Relaxed structures from a DFT study of an O vacancy near the interface of amorphous SiO2 on monolayer MoS2

They can include metastable forms and reference structures, such as a clean host or a free molecule. Learned potentials proposed many of the starting structures, and made any amorphous part.

A periodic cell (H8Mo16O85S32Si41), relaxed in r2SCAN+rVV10:
182
Lattice="12.6898 0 0 0 10.9897 0 0 0 22.2049" pbc="T T T"
S 2.377 2.747 1.454
S 5.554 2.743 1.458
S 8.726 2.74 1.461
S 11.896 2.745 1.455
S 0.796 5.495 1.458
S 3.964 5.489 1.461
S 7.138 5.485 1.466
S 10.314 5.487 1.466
S 2.386 8.235 1.465
S 5.55 8.237 1.461
S 8.724 8.249 1.469
S 11.887 8.234 1.478
S 0.79 10.984 1.457
S 3.962 10.984 1.453
S 7.136 10.987 1.461
S 10.307 10.984 1.46
Mo 0.795 1.828 3.011
Mo 3.964 1.829 3.008
Mo 7.139 1.827 3.018
Mo 10.312 1.826 3.017
Mo 2.379 4.574 3.017
Mo 5.549 4.572 3.019
Mo 8.729 4.569 3.019
Mo 11.899 4.579 3.014
Mo 0.799 7.322 3.02
Mo 3.963 7.318 3.019
Mo 7.144 7.322 3.015
Mo 10.301 7.318 3.023
Mo 2.378 10.07 3.014
Mo 5.548 10.075 3.015
Mo 8.719 10.069 3.022
Mo 11.895 10.075 3.02
S 0.792 0 4.575
S 3.959 0.006 4.565
S 2.38 2.74 4.57
S 5.548 2.74 4.573
S 8.728 2.739 4.579
S 11.904 2.752 4.556
S 0.793 5.49 4.578
S 3.964 5.486 4.576
S 7.14 5.487 4.573
S 10.31 5.485 4.576
S 2.381 8.242 4.578
S 5.556 8.233 4.559
S 8.719 8.237 4.582
S 11.895 8.237 4.576
S 7.131 10.988 4.578
S 10.302 10.981 4.566
H 4.951 8.82 6.789
O 11.179 1.345 7.097
H 11.81 6.667 7.216
O 4.679 9.571 7.328
H 10.789 0.542 7.459
O 10.985 3.941 7.673
O 11.037 6.621 7.79
H 10.272 8.36 7.752
O 9.742 9.173 7.812
O 0.647 2.724 7.934
Si 11.706 2.54 8.041
O 7.243 9.88 8.055
Si 5.689 10.099 8.47
Si 10.838 5.237 8.643
O 5.307 0.656 8.729
Si 8.454 9.086 8.789
O 3.11 2.131 8.889
O 8.052 7.556 9.124
Si 1.555 2.321 9.229
O 9.341 5.284 9.242
O 5.513 3.145 9.439
Si 4.579 1.841 9.529
O 6.627 5.419 9.493
O 11.382 2.201 9.613
O 0.927 0.901 9.779
O 11.99 5.106 9.77
Si 8.054 6.105 9.804
O 5.531 9.28 9.854
O 4.064 5.152 10.249
O 8.751 9.794 10.211
Si 5.543 4.518 10.283
O 1.312 3.453 10.386
O 1.644 6.05 10.43
Si 12.142 1.049 10.469
O 11.209 10.716 10.47
Si 0.581 4.864 10.717
O 3.662 7.67 10.702
Si 3.132 6.202 11.033
O 4.44 1.571 11.121
Si 4.528 8.955 11.059
Si 9.717 10.678 11.121
O 9.151 1.218 11.189
O 3.482 10.169 11.286
O 8.129 6.056 11.422
O 5.866 4.359 11.873
O 12.44 1.485 12.004
O 10.573 5.987 12.008
Si 3.763 0.526 12.145
O 9.172 3.659 12.231
O 0.19 5.001 12.303
O 7 2.138 12.408
Si 8.624 2.141 12.414
Si 9.164 5.287 12.388
O 5.439 8.749 12.391
O 0.767 10.095 12.515
O 3.122 5.963 12.645
O 9.748 10.09 12.64
O 2.377 1.17 12.663
O 12.55 7.626 12.745
Si 0.853 0.69 12.884
Si 11.899 6.154 12.916
Si 6.072 3.291 13.063
O 4.768 0.089 13.345
Si 0.71 8.789 13.464
O 7.297 10.326 13.546
Si 5.772 9.82 13.57
O 4.679 2.764 13.711
O 2.227 8.235 13.702
O 9.051 1.339 13.779
O 8.881 5.625 13.933
Si 8.841 10.705 13.854
Si 2.787 6.741 14.023
O 6.897 3.897 14.333
O 0.458 0.908 14.426
O 11.416 6.048 14.465
O 1.601 6.01 14.884
O 4.153 6.82 14.906
O 0.062 9.303 14.877
O 5.516 9.108 14.988
Si 9.911 6.081 15.088
Si 4.08 2.839 15.222
O 2.848 3.852 15.203
O 9.3 10.11 15.267
O 9.312 7.5 15.576
Si 0.251 10.767 15.563
O 3.557 1.403 15.741
Si 6.787 3.674 15.937
Si 4.802 7.951 15.862
Si 1.819 4.817 15.965
O 5.215 3.409 16.237
O 9.942 5.028 16.314
O 11.704 0.254 16.446
O 7.632 2.366 16.425
O 0.526 3.935 16.437
Si 9.226 8.914 16.351
O 1.585 10.742 16.473
O 3.605 8.637 16.713
O 7.378 4.928 16.788
O 5.912 7.392 16.923
Si 2.663 0.85 16.972
O 7.831 9.126 17.194
O 2.449 5.435 17.334
O 10.556 8.927 17.276
Si 8.853 4.95 17.509
O 9.596 1.122 17.67
O 1.903 2.07 17.709
Si 11.167 0.847 17.845
Si 0.618 3.063 17.83
Si 8.372 2.142 17.864
O 3.622 0.049 17.993
Si 6.605 8.395 18.024
Si 3.708 9.42 18.132
O 11.98 2.216 18.164
O 8.979 3.576 18.35
O 9.135 6.22 18.441
O 5.288 9.208 18.614
Si 11.262 9.083 18.742
H 6.694 0.956 18.796
Si 1.841 5.464 18.853
O 7.335 1.642 18.997
O 0.931 4.117 19.021
O 0.898 6.759 19.031
O 2.385 8.947 18.966
O 11.353 10.708 19.005
O 7.38 7.835 19.337
Si 0.885 8.352 19.356
Si 8.892 7.272 19.649
O 10.138 8.337 19.709
O 3.017 5.565 19.955
H 3.619 4.826 20.069
O 0.823 8.685 20.949
O 8.895 6.555 21.091
H 8.107 6.083 21.38
H 0.03 8.448 21.446

A periodic cell (H8Mo16O85S32Si41, charge +2), relaxed in r2SCAN+rVV10:
182
Lattice="12.6898 0 0 0 10.9897 0 0 0 22.2049" pbc="T T T"
S 2.398 8.039 0.735
S 0.754 10.827 0.839
S 4.011 10.826 0.834
S 2.383 2.556 0.856
S 5.582 2.55 0.899
S 8.731 2.556 0.936
S 11.869 2.558 0.9
S 0.764 5.253 0.855
S 3.995 5.255 0.855
S 5.618 8.048 0.864
S 11.829 8.038 0.869
S 7.167 10.804 0.914
S 10.285 10.803 0.915
S 7.142 5.278 0.97
S 10.318 5.275 0.954
S 8.724 8.072 0.96
Mo 2.387 9.901 2.333
Mo 0.795 1.646 2.418
Mo 3.97 1.639 2.42
Mo 2.383 4.388 2.41
Mo 0.779 7.12 2.351
Mo 3.993 7.118 2.356
Mo 5.554 9.879 2.427
Mo 11.897 9.873 2.427
Mo 7.142 1.635 2.482
Mo 10.317 1.634 2.485
Mo 5.542 4.37 2.467
Mo 8.738 4.372 2.509
Mo 11.906 4.375 2.472
Mo 7.143 7.135 2.484
Mo 10.309 7.122 2.482
Mo 8.727 9.884 2.501
S 2.384 8.056 3.86
S 0.829 10.783 3.944
S 3.934 10.782 3.95
S 5.528 2.539 4.019
S 11.928 2.543 4.021
S 2.381 2.559 3.974
S 0.818 5.334 3.97
S 3.947 5.33 3.971
S 7.122 5.294 4.045
S 5.511 8.045 3.982
S 11.942 8.038 3.977
S 7.111 10.786 4.033
S 10.344 10.784 4.033
S 8.731 2.535 4.057
S 10.334 5.295 4.057
S 8.727 8.044 4.056
O 11.139 1.544 7.093
H 10.743 0.718 7.382
H 4.511 8.722 7.378
H 11.935 6.953 7.746
O 4.441 9.627 7.69
O 10.991 4.061 7.848
H 10.088 8.341 7.78
O 9.532 9.138 7.779
O 11.028 6.74 7.987
O 0.623 2.767 8.088
Si 11.676 2.629 8.162
O 7.053 9.852 8.179
Si 5.561 10.142 8.741
Si 10.839 5.345 8.829
Si 8.332 9.124 8.861
O 5.258 0.716 8.991
O 3.081 2.19 9.06
O 7.982 7.618 9.337
Si 1.523 2.373 9.39
O 9.345 5.376 9.438
O 11.329 2.225 9.717
O 5.486 3.189 9.721
O 6.634 5.436 9.738
Si 4.518 1.908 9.768
O 12.024 5.231 9.926
O 0.886 0.97 9.978
Si 8.044 6.17 10.012
O 5.511 9.389 10.177
O 8.704 9.949 10.198
O 1.303 3.526 10.527
O 4.084 5.218 10.545
Si 12.088 1.119 10.639
Si 5.552 4.563 10.556
O 1.692 6.141 10.626
O 11.146 10.792 10.689
Si 0.619 4.951 10.855
O 3.704 7.738 11.032
Si 9.607 10.761 11.219
O 9.058 1.304 11.344
Si 3.149 6.273 11.308
O 4.298 1.67 11.361
Si 4.517 9.054 11.388
O 8.138 6.144 11.634
O 3.424 10.231 11.606
O 12.372 1.571 12.183
O 5.885 4.424 12.153
O 10.59 5.997 12.184
Si 3.667 0.626 12.409
O 9.12 3.715 12.433
O 0.249 5.07 12.445
Si 8.577 2.197 12.604
Si 9.164 5.341 12.572
O 6.952 2.18 12.702
O 5.409 8.895 12.748
O 9.492 10.094 12.707
O 0.661 10.173 12.787
O 3.089 6.03 12.928
O 2.28 1.236 12.971
O 12.47 7.698 13.008
Si 0.736 0.779 13.121
Si 11.929 6.171 13.064
Si 6.076 3.374 13.355
O 4.72 0.278 13.602
Si 0.629 8.863 13.724
O 9.052 1.369 13.944
Si 5.653 9.984 13.928
O 2.134 8.29 13.97
Si 8.788 10.75 14.017
O 4.688 2.926 14.082
O 8.925 5.691 14.132
O 7.209 10.391 14.07
Si 2.712 6.807 14.289
O 6.958 3.97 14.603
O 11.525 5.918 14.615
O 0.29 0.992 14.667
O 1.576 6.017 15.167
Si 10.044 6.023 15.233
O 4.027 6.953 15.242
O 0.04 9.387 15.176
O 5.182 9.354 15.347
O 9.488 10.132 15.349
Si 4.164 2.973 15.616
O 2.84 3.858 15.686
O 9.627 7.501 15.76
Si 0.365 10.849 15.814
O 3.855 1.51 16.24
Si 6.862 3.823 16.205
Si 4.666 8.08 16.188
Si 1.822 4.921 16.326
Si 9.377 8.931 16.393
O 10.046 4.958 16.451
O 1.842 10.817 16.471
O 5.291 3.667 16.577
O 7.664 2.497 16.741
O 0.562 4.053 16.915
O 12.045 0.307 16.987
O 7.503 5.078 17.022
O 5.944 7.507 17.039
Si 2.787 0.866 17.264
O 3.631 8.6 17.349
O 8.028 9.112 17.29
O 10.58 9.097 17.528
O 2.455 5.673 17.638
Si 9.001 5.024 17.67
O 9.789 1.322 17.819
O 1.921 2.026 17.982
Si 8.499 2.264 18.114
Si 6.749 8.468 18.061
Si 11.318 1.047 18.19
Si 0.781 3.139 18.254
O 9.376 6.392 18.449
O 3.527 0.037 18.451
O 9.074 3.71 18.613
Si 4.073 9.522 18.609
O 5.706 9.583 18.638
O 12.118 2.344 18.702
H 4.495 4.441 19.021
Si 10.56 9.458 19.045
H 6.849 1.05 19.059
Si 2.45 5.292 19.218
O 7.614 1.588 19.284
O 1.308 4.138 19.429
O 7.324 7.725 19.385
O 11.201 10.849 19.421
O 3.927 4.839 19.69
Si 8.79 7.162 19.73
O 9.826 8.469 20.017
O 3.492 8.859 20.002
O 2.055 6.584 20.146
O 0.827 8.885 20.397
Si 2.224 8.091 20.626
H 0.732 9.736 20.855
O 8.819 6.163 20.956
H 8.002 5.847 21.376

A periodic cell (H8Mo16O85S32Si41, charge +2), relaxed in r2SCAN+rVV10:
182
Lattice="12.6898 0 0 0 10.9897 0 0 0 22.2049" pbc="T T T"
S 2.542 7.952 0.782
S 2.515 2.474 0.897
S 5.715 2.47 0.947
S 12 2.475 0.939
S 0.896 5.173 0.894
S 4.129 5.174 0.901
S 5.752 7.966 0.912
S 11.962 7.957 0.911
S 0.886 10.743 0.881
S 4.145 10.745 0.878
S 8.861 2.475 0.982
S 7.269 5.195 1.024
S 10.439 5.2 0.988
S 8.857 7.995 1.009
S 7.301 10.723 0.962
S 10.417 10.721 0.96
Mo 0.912 7.039 2.392
Mo 4.127 7.035 2.405
Mo 2.52 9.818 2.374
Mo 0.926 1.564 2.458
Mo 4.101 1.558 2.463
Mo 7.274 1.554 2.53
Mo 10.449 1.553 2.528
Mo 2.514 4.306 2.452
Mo 5.672 4.287 2.518
Mo 12.034 4.295 2.506
Mo 10.441 7.043 2.525
Mo 7.277 7.055 2.534
Mo 5.686 9.798 2.473
Mo 8.861 9.805 2.55
Mo 12.03 9.792 2.47
Mo 8.869 4.291 2.554
S 2.515 7.975 3.904
S 2.51 2.478 4.016
S 4.074 5.246 4.019
S 0.946 5.251 4.008
S 5.644 7.966 4.03
S 12.076 7.956 4.019
S 0.962 10.702 3.985
S 4.064 10.701 3.991
S 5.658 2.455 4.067
S 8.865 2.454 4.103
S 12.061 2.465 4.06
S 7.254 5.212 4.094
S 10.467 5.214 4.096
S 8.863 7.963 4.104
S 7.243 10.705 4.08
S 10.48 10.704 4.079
H 4.486 9.196 6.999
O 11.008 1.554 7.126
H 10.702 0.685 7.403
O 4.466 10.036 7.463
H 12.001 6.957 7.803
O 10.988 4.067 7.869
H 10.093 8.444 7.861
O 9.519 9.227 7.867
O 0.56 2.699 8.109
O 11.096 6.754 8.057
Si 11.61 2.609 8.189
O 7.01 9.888 8.221
Si 5.498 10.232 8.695
Si 10.876 5.345 8.862
Si 8.278 9.148 8.904
O 2.998 2.052 9.046
O 5.315 0.769 9.203
O 7.962 7.617 9.31
Si 1.454 2.286 9.404
O 9.38 5.402 9.457
O 5.245 3.359 9.595
O 11.27 2.206 9.749
O 6.694 5.392 9.684
Si 4.442 1.986 9.787
O 5.205 9.23 9.94
O 0.798 0.896 9.994
O 12.028 5.163 9.983
Si 8.06 6.175 9.993
O 8.578 9.918 10.292
Si 5.494 4.679 10.484
O 4.181 5.601 10.52
O 1.284 3.437 10.559
Si 12.008 1.072 10.656
O 1.671 6.046 10.732
O 11.049 10.758 10.677
Si 0.604 4.856 10.93
O 3.322 7.952 11.239
Si 4.344 9.169 11.291
Si 9.529 10.749 11.252
O 8.981 1.292 11.373
O 4.224 1.925 11.402
Si 3.095 6.383 11.401
O 3.413 10.48 11.45
O 8.138 6.157 11.619
O 5.782 4.429 12.069
O 12.29 1.487 12.21
O 10.598 6.023 12.219
Si 3.615 0.798 12.377
O 9.119 3.72 12.404
O 0.202 4.97 12.519
Si 8.532 2.224 12.618
Si 9.164 5.347 12.55
O 5.357 9.057 12.575
O 6.912 2.245 12.738
O 0.715 10.132 12.822
O 9.477 10.104 12.755
O 2.205 1.307 12.972
O 3.134 6.052 13.013
Si 0.698 0.746 13.142
Si 11.937 6.137 13.115
O 12.577 7.625 13.053
Si 5.971 3.434 13.308
O 4.674 0.392 13.537
Si 0.688 8.826 13.773
Si 5.589 10.083 13.811
O 9.008 1.396 13.963
O 7.151 10.442 14.015
Si 8.729 10.782 14.022
O 4.604 2.943 14.057
O 8.896 5.658 14.111
O 2.2 8.307 14.087
Si 2.799 6.828 14.395
O 6.783 4.157 14.529
O 0.259 0.944 14.69
O 11.479 5.94 14.668
Si 9.975 6 15.238
O 0.024 9.347 15.193
O 5.069 9.456 15.208
O 1.651 6.053 15.275
O 4.158 6.98 15.311
O 9.372 10.142 15.384
Si 4.068 2.962 15.589
O 2.69 3.761 15.639
O 9.468 7.485 15.727
Si 0.352 10.806 15.846
Si 6.703 3.954 16.122
Si 4.813 8.193 16.153
O 3.838 1.502 16.263
Si 1.801 4.878 16.378
Si 9.536 8.915 16.368
O 5.146 3.756 16.532
O 9.918 4.96 16.466
O 1.842 10.778 16.479
O 7.497 2.599 16.576
O 6.278 7.897 16.881
O 12.039 0.257 17.016
O 0.506 4.066 16.976
O 7.352 5.185 16.961
Si 2.76 0.848 17.28
O 9.843 1.648 17.329
O 3.835 8.591 17.399
O 10.739 8.98 17.457
Si 8.828 5.058 17.651
O 2.528 5.531 17.691
O 8.412 9.296 17.732
Si 8.452 2.281 17.843
O 1.868 2 17.978
Si 11.16 1.087 18.053
Si 6.865 8.646 18.183
Si 0.711 3.097 18.287
O 3.513 0.025 18.472
O 9.231 6.393 18.451
O 8.81 3.715 18.556
O 12.048 2.283 18.702
Si 4.154 9.553 18.665
O 5.791 9.73 18.719
Si 9.968 9.526 18.77
O 7.808 1.202 18.863
H 4.471 4.208 18.971
H 6.87 1.216 19.067
O 10.551 10.965 19.154
Si 2.496 5.141 19.269
O 7.233 7.706 19.439
O 1.266 4.076 19.477
O 3.933 4.535 19.701
Si 8.729 7.158 19.775
O 9.684 8.499 19.955
O 3.613 8.816 20.03
O 2.261 6.472 20.2
O 0.964 8.736 20.458
Si 2.375 7.992 20.662
H 0.825 9.592 20.886
O 8.832 6.155 20.992
H 8.053 5.756 21.414

A periodic cell (H8Mo16O85S32Si41, charge +2), relaxed in r2SCAN+rVV10:
182
Lattice="12.6898 0 0 0 10.9897 0 0 0 22.2049" pbc="T T T"
S 10.284 0.049 1.504
S 0.771 0.051 1.507
S 3.945 0.056 1.505
S 7.113 0.057 1.512
S 2.361 2.803 1.503
S 5.534 2.8 1.513
S 8.703 2.796 1.512
S 11.874 2.8 1.501
S 3.947 5.547 1.508
S 7.116 5.54 1.515
S 10.29 5.545 1.514
S 0.776 5.551 1.502
S 2.359 8.297 1.509
S 5.531 8.3 1.501
S 8.705 8.302 1.51
S 11.869 8.291 1.512
Mo 7.12 7.382 3.049
Mo 0.772 1.887 3.053
Mo 3.943 1.887 3.057
Mo 7.118 1.885 3.066
Mo 10.29 1.88 3.059
Mo 2.358 4.632 3.055
Mo 5.527 4.63 3.063
Mo 8.706 4.628 3.063
Mo 11.877 4.636 3.052
Mo 0.771 7.383 3.052
Mo 3.945 7.381 3.053
Mo 10.282 7.376 3.059
Mo 2.359 10.128 3.056
Mo 5.525 10.13 3.059
Mo 8.696 10.126 3.06
Mo 11.872 10.124 3.056
S 10.284 0.045 4.595
S 0.77 0.057 4.605
S 3.942 0.059 4.606
S 7.111 0.052 4.615
S 2.358 2.802 4.607
S 5.528 2.8 4.614
S 8.711 2.796 4.616
S 11.881 2.809 4.584
S 0.773 5.55 4.606
S 3.942 5.55 4.609
S 7.118 5.55 4.607
S 10.292 5.544 4.611
S 2.36 8.297 4.607
S 5.536 8.293 4.595
S 8.696 8.292 4.607
S 11.874 8.293 4.609
O 11.227 1.393 7.064
O 4.622 9.493 7.338
H 4.444 8.551 7.403
H 10.83 0.614 7.469
O 11.045 3.977 7.665
H 10.239 8.259 7.705
O 9.672 9.049 7.662
O 0.704 2.737 7.921
O 11.188 6.657 7.895
Si 11.763 2.575 8.047
H 12.098 6.96 7.984
O 7.21 9.807 7.97
Si 5.678 10.06 8.449
O 5.335 0.635 8.63
Si 10.896 5.243 8.689
Si 8.434 9.034 8.718
O 3.156 2.109 8.857
O 8.039 7.522 9.127
Si 1.606 2.3 9.223
O 9.372 5.279 9.204
O 5.573 3.089 9.443
Si 4.624 1.794 9.501
O 6.666 5.367 9.51
O 11.427 2.196 9.596
O 0.958 0.876 9.731
O 12.042 5.062 9.806
Si 8.084 6.073 9.818
O 5.549 9.262 9.837
O 8.788 9.804 10.085
Si 5.593 4.454 10.307
O 4.104 5.069 10.257
Si 12.181 1.022 10.444
O 1.363 3.408 10.395
O 1.697 6.005 10.428
O 11.234 10.702 10.399
O 3.743 7.594 10.653
Si 0.641 4.818 10.75
Si 3.189 6.143 11.032
Si 9.736 10.655 11.049
O 9.164 1.189 11.143
O 4.483 1.47 11.076
Si 4.564 8.897 11.056
O 3.494 10.085 11.29
O 8.194 6.021 11.429
O 5.918 4.307 11.894
O 12.479 1.433 11.981
O 10.632 5.92 12.029
Si 3.792 0.456 12.126
O 9.201 3.61 12.215
O 0.258 4.955 12.331
O 7.032 2.084 12.431
Si 8.657 2.091 12.397
Si 9.214 5.233 12.401
O 5.492 8.699 12.371
O 0.792 10.045 12.511
O 9.763 10.027 12.549
O 2.413 1.122 12.626
O 3.177 5.928 12.643
O 12.589 7.576 12.771
Si 0.89 0.641 12.87
Si 11.952 6.099 12.944
Si 6.118 3.244 13.094
O 4.808 0.041 13.323
Si 0.755 8.746 13.472
Si 5.822 9.778 13.548
O 7.345 10.281 13.521
O 9.121 1.271 13.737
O 4.711 2.747 13.743
O 2.276 8.196 13.695
Si 8.897 10.64 13.798
O 8.936 5.554 13.951
Si 2.832 6.703 14.021
O 0.517 0.868 14.417
O 6.956 3.835 14.364
O 11.471 5.98 14.492
O 1.642 5.97 14.876
O 4.195 6.778 14.908
O 0.126 9.268 14.893
O 5.575 9.065 14.967
Si 9.965 6.003 15.109
O 9.386 10.024 15.196
Si 4.142 2.809 15.268
O 2.977 3.894 15.343
O 9.367 7.42 15.608
Si 0.296 10.74 15.563
O 3.554 1.381 15.743
Si 4.86 7.916 15.842
Si 6.876 3.584 15.963
Si 1.859 4.828 16.009
O 5.319 3.276 16.29
O 10.004 4.958 16.344
Si 9.288 8.865 16.313
O 11.731 0.229 16.428
O 7.757 2.289 16.43
O 0.596 3.893 16.46
O 1.596 10.735 16.524
O 3.671 8.621 16.695
O 7.444 4.838 16.836
O 5.971 7.358 16.906
Si 2.696 0.834 16.997
O 7.9 9.102 17.158
O 10.612 8.895 17.261
O 2.372 5.548 17.385
Si 8.924 4.86 17.543
O 9.662 1.014 17.775
O 1.973 2.054 17.777
Si 11.246 0.79 17.854
Si 8.444 2.059 17.891
Si 0.673 3.033 17.857
O 3.67 0.023 18.003
Si 6.679 8.369 17.985
Si 3.797 9.397 18.108
O 12.047 2.16 18.189
O 9.062 3.486 18.388
O 9.208 6.11 18.51
O 5.372 9.191 18.592
H 6.659 0.975 18.719
Si 11.314 9.015 18.717
Si 1.894 5.421 18.939
O 7.361 1.572 18.992
O 2.495 8.884 18.977
O 11.507 10.628 19.005
O 0.94 4.103 19.052
O 7.456 7.801 19.298
O 1.038 6.714 19.416
Si 1 8.329 19.396
H 3.909 4.792 19.639
Si 8.952 7.23 19.64
O 10.204 8.288 19.704
O 3.178 5.344 19.928
O 0.723 8.846 20.941
H 0.557 9.792 21.021
O 8.902 6.585 21.134
H 8.204 5.935 21.259

A periodic cell (H8Mo16O85S32Si41, charge +1, net moment 1 μB), relaxed in r2SCAN+rVV10:
182
Lattice="12.6898 0 0 0 10.9897 0 0 0 22.2049" pbc="T T T"
S 0.777 0.013 1.467
S 3.952 0.017 1.463
S 7.122 0.019 1.474
S 10.292 0.012 1.469
S 2.366 2.769 1.462
S 5.542 2.765 1.471
S 8.712 2.76 1.474
S 11.881 2.765 1.463
S 0.782 5.516 1.464
S 3.954 5.511 1.469
S 7.124 5.504 1.478
S 10.299 5.51 1.477
S 2.37 8.255 1.471
S 5.538 8.26 1.467
S 8.713 8.268 1.479
S 11.873 8.252 1.477
Mo 7.125 1.848 3.028
Mo 10.299 1.845 3.024
Mo 0.78 1.851 3.015
Mo 3.95 1.851 3.016
Mo 2.366 4.596 3.02
Mo 5.535 4.593 3.027
Mo 8.715 4.59 3.028
Mo 11.885 4.599 3.018
Mo 0.78 7.345 3.02
Mo 3.952 7.342 3.022
Mo 7.129 7.344 3.019
Mo 10.291 7.34 3.03
Mo 2.368 10.09 3.019
Mo 5.533 10.094 3.023
Mo 8.704 10.09 3.029
Mo 11.879 10.087 3.022
S 0.779 0.02 4.57
S 3.947 0.025 4.569
S 7.117 0.017 4.582
S 10.291 0.01 4.566
S 2.365 2.764 4.572
S 5.534 2.762 4.578
S 8.717 2.759 4.583
S 11.891 2.773 4.554
S 0.78 5.512 4.575
S 3.95 5.51 4.577
S 7.126 5.511 4.576
S 10.299 5.506 4.58
S 2.367 8.262 4.575
S 5.543 8.256 4.564
S 8.704 8.256 4.582
S 11.882 8.257 4.579
O 11.195 1.384 7.076
H 4.662 8.635 7.127
O 4.64 9.577 7.315
H 10.8 0.594 7.46
O 11.004 3.973 7.671
H 12.035 6.867 7.698
H 10.241 8.328 7.731
O 9.694 9.133 7.739
O 0.665 2.746 7.93
O 11.109 6.657 7.856
Si 11.724 2.571 8.044
O 7.216 9.863 8.017
Si 5.671 10.1 8.457
O 5.311 0.665 8.685
Si 10.856 5.252 8.671
Si 8.432 9.078 8.757
O 3.123 2.135 8.878
O 8.033 7.555 9.123
Si 1.569 2.323 9.229
O 9.341 5.296 9.214
O 5.532 3.136 9.446
Si 4.591 1.836 9.521
O 6.632 5.412 9.506
O 11.393 2.21 9.604
O 0.93 0.899 9.754
O 12.004 5.09 9.792
Si 8.057 6.106 9.81
O 5.518 9.27 9.829
O 8.755 9.811 10.156
Si 5.557 4.504 10.302
O 4.073 5.128 10.259
O 1.326 3.44 10.396
O 1.657 6.037 10.43
O 11.208 10.722 10.433
Si 12.15 1.046 10.456
Si 0.599 4.85 10.739
O 3.681 7.648 10.69
Si 3.144 6.185 11.04
O 4.453 1.542 11.105
Si 4.533 8.941 11.054
Si 9.715 10.681 11.089
O 9.144 1.218 11.169
O 3.482 10.148 11.283
O 8.155 6.055 11.425
O 5.882 4.351 11.89
O 12.449 1.47 11.992
O 10.594 5.968 12.02
Si 3.769 0.507 12.138
O 9.175 3.651 12.223
O 0.213 4.989 12.322
O 7.003 2.128 12.428
Si 8.629 2.132 12.409
Si 9.179 5.276 12.396
O 5.464 8.746 12.369
O 0.772 10.082 12.514
O 2.384 1.16 12.645
O 3.13 5.953 12.65
O 9.752 10.076 12.599
O 12.562 7.613 12.761
Si 0.861 0.677 12.878
Si 11.916 6.14 12.934
Si 6.083 3.286 13.087
O 4.779 0.079 13.336
Si 0.725 8.781 13.471
O 7.316 10.325 13.527
Si 5.794 9.815 13.552
O 4.681 2.78 13.738
O 2.243 8.229 13.701
O 9.08 1.323 13.761
Si 8.864 10.69 13.83
O 8.898 5.607 13.943
Si 2.798 6.734 14.028
O 0.477 0.902 14.422
O 6.918 3.881 14.357
O 11.433 6.028 14.481
O 1.609 6.009 14.89
O 4.168 6.81 14.904
O 0.086 9.301 14.887
O 5.55 9.093 14.966
Si 9.928 6.057 15.101
O 9.334 10.082 15.235
Si 4.104 2.844 15.259
O 2.921 3.912 15.311
O 9.331 7.475 15.595
Si 0.26 10.77 15.566
O 3.534 1.413 15.743
Si 4.83 7.947 15.843
Si 6.832 3.635 15.958
Si 1.827 4.852 16.01
O 5.271 3.338 16.278
O 9.963 5.005 16.328
Si 9.255 8.905 16.338
O 11.702 0.261 16.434
O 7.705 2.338 16.427
O 0.556 3.928 16.46
O 1.575 10.759 16.505
O 3.637 8.653 16.686
O 7.405 4.89 16.823
O 5.935 7.388 16.909
Si 2.667 0.859 16.99
O 7.861 9.128 17.178
O 10.584 8.926 17.268
O 2.37 5.543 17.384
Si 8.885 4.915 17.531
O 9.621 1.069 17.745
O 1.933 2.078 17.758
Si 11.202 0.823 17.858
Si 8.408 2.111 17.883
Si 0.636 3.061 17.855
O 3.637 0.05 17.997
Si 6.635 8.393 18.001
Si 3.743 9.42 18.109
O 12.006 2.196 18.183
O 9.023 3.541 18.373
O 9.169 6.175 18.478
O 5.32 9.21 18.596
Si 11.3 9.047 18.73
H 6.671 0.978 18.757
Si 1.862 5.451 18.936
O 2.429 8.92 18.949
O 7.332 1.632 18.994
O 0.92 4.122 19.05
O 11.444 10.672 19.006
O 7.408 7.825 19.314
O 0.985 6.739 19.35
Si 0.928 8.358 19.387
Si 8.917 7.267 19.642
H 3.83 4.777 19.743
O 10.161 8.328 19.698
O 3.129 5.401 19.945
O 0.735 8.803 20.958
O 8.884 6.59 21.114
H 0.674 9.748 21.131
H 8.129 6.025 21.302
